compound & space group & functional & Zr–Cr nearest-neighbor distance [Å] & Zr–Si nearest-neighbor distance [Å] \\
\hline
Zr$_{6}$CrSi$_{2}$ & P$\bar{6}$2m & r2SCAN & 2.67 & 2.82 \\